* Rb$_3$BiSe$_3$ (space group P2$_1$3), (110) face, Se termination above Rb, from the bulk band edges: HSE06 EA 2.43 eV
* Rb$_2$PbCr$_2$O$_8$ (space group R$\bar{3}$m), (01$\bar{1}$2) face, Rb termination above O and O, from the bulk band edges: HSE06 EA 2.23 eV
* BeGeP2 (space group I-42d), (101) surface, ending in half a plane of P over Be, from the bulk band edges: HSE06 EA 3.68 eV
* orthorhombic antiperovskite Ca$_3$AsN, (100) face, Ca termination above CaAsN, from the bulk band edges: HSE06 EA 0.40 eV
* Ag$_2$InGaS$_4$ (space group I$\bar{4}$), (102) face, S termination above Ag$_2$InGaS$_3$, from the bulk band edges: r2SCAN EA 4.83 eV
* LaCuMgS3 (space group P21/m), (101) surface, ending in S over Mg, from the bulk band edges: r2SCAN EA 4.10 eV
* Y$_4$Hf$_3$O$_{12}$ (space group P$\bar{1}$), (01$\bar{1}$) face, O termination above O, O, O and O, from the bulk band edges: r2SCAN EA 1.47 eV
* SmFe3(BO3)4(11-23) surface (space group R32), terminated by O (out of BO), with a half-occupied layer of B, Sm, a half-occupied layer of O, O, O, a half-occupied layer of Fe, BO, 2 O, a half-occupied layer of O and Fe beneath, from the bulk band edges: HSE06 (remark: 4f levels left out) EA 4.01 eV
* cubic Rb$_2$Se, (110) face, Rb$_2$Se termination above Rb$_2$Se, from the bulk band edges: r2SCAN+rVV10 EA 1.63 eV
* CuSb$_2$F$_{12}$ (space group P$\bar{1}$), (010) face, 2 F (out of 6 F) termination above Sb, 4 F (out of 6 F) and Cu, from the bulk band edges: r2SCAN+rVV10 EA 8.33 eV
* AgInGa$_4$Te$_8$ (space group C2), (001) face, a half-occupied layer of Te termination above Ga, Te and Te, from the bulk band edges: r2SCAN+rVV10 EA 4.33 eV
* SrZnTeO$_5$ (space group C2/c), (001) face, a half-occupied layer of SrZnO termination above 2 O, from the bulk band edges: r2SCAN EA 3.45 eV
* LiGaSi$_2$O$_6$ clinopyroxene (space group C2/c), (110) face, O termination above GaO, from the bulk band edges: r2SCAN EA 3.11 eV
* CaCrP2O7 (space group P-1), (001) surface, ending in O over O, from the bulk band edges: r2SCAN+U EA 3.02 eV
* Ag2SiTe3 (space group P21/c), (001) surface, ending in Ag over Te, from the bulk band edges: HSE06 EA 3.96 eV
* K$_4$Mo$_2$O$_6$S$_2$·3H$_2$O (space group C2/c), (10$\bar{1}$) face, a half-occupied layer of O termination above a half-occupied layer of H, a half-occupied layer of O, O, H, a half-occupied layer of H, MoO, H, a half-occupied layer of O and K, from the bulk band edges: r2SCAN EA 3.81 eV
* chalcopyrite CuFeS$_2$, (110) face, CuFeS$_2$ termination above CuFeS$_2$, from the bulk band edges: r2SCAN EA 5.58 eV
* NbV$_3$O$_{10}$ (space group P$\bar{4}$m2), (102) face, 2 O (out of VO$_3$) termination above V, O (out of VO), NbO (out of NbO$_3$) and 2 O, from the bulk band edges: HSE06 EA 5.37 eV
* Rb$_2$SnTe$_5$ (space group I4/mcm), (110) face, a half-occupied layer of Rb termination above Te, from the bulk band edges: HSE06 EA 2.06 eV
* Bi2O2Se (space group I4/mmm), (103) surface, ending in O over Bi, from the bulk band edges: HSE06 EA 4.08 eV
* Sr$_4$RhO$_6$ (space group R$\bar{3}$c), (02$\bar{2}$1) face, O (out of Sr$_2$O$_2$) termination above O and Sr$_2$Rh, from the bulk band edges: r2SCAN EA 3.54 eV
* ivsite (Na$_3$(HSO$_4$)(SO$_4$)), (010) face, a half-occupied layer of Na termination above O, from the bulk band edges: HSE06 EA 0.00 eV
* Ca$_3$Ga$_2$As$_4$ (space group Pnnm), (010) face, Ca termination above As, from the bulk band edges: r2SCAN EA 2.33 eV
* Gd$_2$Ti$_4$O$_{11}$ (space group C2/c), (001) face, 2 O termination above GdTiO, from the bulk band edges: HSE06 EA 2.66 eV